First-principles data

Al5B2N7 (R3m)
functional: MGGAC
theoretical max. energy gap near EF: 3.571 eV
theoretical energy of the lowest unoccupied state relative to the highest occupied state: 3.571 eV

delta-AuSn (P6_3/mmc), Ta incorporated on the Sn sublattice (Ta(Sn)), sublattice concentration 1/16
functional: HSE06
electronic density of states near the Fermi level (within about 0.4 eV): 0.348 states/eV per atom

BeTl2SiTe4 (I-42m), (100) surface, 8.3 Å film
functional: MS0
remark: doubtful: it includes the strain energy of another functional's geometry
γ_surf: 0.15 J/m²

Ta2PdS6 (C2/m), In incorporated on the Pd sublattice (In(Pd)), sublattice concentration 1/5
functional: r2SCAN+rVV10
a: 11.97 Å
b-axis length: 3.276 Å
unit-cell parameter c: 10.04 Å
mean distance between the dopant and its 4 nearest neighbours: 2.520 Å
relative change in mean atomic volume: 1.159 %